Computed values

| Crystal | Space group | Method | Permittivity at 633 nm (ε1) | Permittivity at 633 nm (ε2) |
|---|---|---|---|---|
| Sc6InAl | P4/mmm | r²SCAN | -7.3 | 16 |
| C2 Si1 V4 | Cmcm | r²SCAN | -0.88 | 22 |
| Ga1 Pd1 Rh1 Ti1 | I-4m2 | r²SCAN | 13 | 24 |
| Ir3 Mg2 Zn6 | C2/m | r²SCAN | -0.24 | 14 |
| Ga1 Mg4 Pd3 | P4/mmm | r²SCAN | -15 | 13 |
| Au2 Cu1 Sc3 | P4/mmm | r²SCAN | -3.3 | 6.3 |
| Mg1 Sn4 | I4/mmm | r²SCAN | 3.8 | 19 |
| Au12 Cu3 Zn1 | P4/mmm | r²SCAN | -11 | 4.5 |
| Pd6 Sc1 Y5 | Immm | r²SCAN | -6.8 | 8.5 |
| Sn3AsP2 | I4/mmm | r²SCAN | 7.4 | 47 |
| Ga1 Hf1 Zr1 | Fmmm | r²SCAN | 1.0 | 15 |
| B2 Nb1 Ni1 | Pnma | r²SCAN | 1.8 | 23 |
| Mg1 Pd9 Te2 | P4/mmm | r²SCAN | -7.4 | 32 |
| tetragonal TiRh | - | r²SCAN | -0.77 | 21 |
| Ga1 Rh1 Zn4 | C2/c | r²SCAN | 0.88 | 29 |
| Ag4 Au5 In1 | P4/mmm | r²SCAN | -19 | 5.7 |
| Hf3 N6 Nb1 Zr2 | C2/m | r²SCAN | -19 | 8.0 |
| Ag6 In1 La2 | P-3m1 | r²SCAN | -11 | 14 |
| Cu2 Ga1 Zn2 | C2/m | r²SCAN | -20 | 21 |
| Ag2 Cu4 Y3 | C2/m | r²SCAN | -12 | 9.1 |
| Cu1 Ga1 Mn1 Rh1 | F-43m | r²SCAN | 2.1 | 17 |
| 1T-VS2 | - | r2SCAN+rVV10 | 6.1 | 14 |
| Ba1 Ca1 Sn6 | P-6m2 | r²SCAN | -5.0 | 26 |
| LaNi4P12 | Im-3 | r²SCAN | 1.8 | 21 |
| Ti3MnCu2Al3 | P-62m | r²SCAN | -3.0 | 30 |
| Ag3Bi3AlS8 | R-3m | r²SCAN | 17 | 4.3 |
| A15 V3Au | - | r²SCAN | 0.06 | 32 |
| As1 Cu3 S2 Se2 | C2 | r²SCAN | 8.3 | 6.7 |
| Ba1 In4 Pt1 | Pmma | r²SCAN | -6.0 | 25 |
| La1 Rh2 Zn9 | I41/amd | r²SCAN | -6.9 | 19 |
| Cu3 Ga2 Sr1 | P6/mmm | r²SCAN | -11 | 15 |
| Ir1 Ti6 Zn5 | Cmmm | r²SCAN | -2.1 | 24 |